First-principles data

[r2SCAN] WCo3 [P-6m2, No. 187]: calculated density = 12.21 g/cc, energy above the lowest-energy combination of other phases = 305 meV atom⁻¹, cohesive energy per atom = 5.23 eV/atom, density of states at the Fermi level = 0.93 per eV per atom
[AFQMC on cohesion (with the RPA's size correction)] monoclinic wolframite scandium niobate: atomisation energy per atom calculated with AFQMC = 7.032 eV/atom, ratio of the correlation contribution to the total cohesive energy = 36 %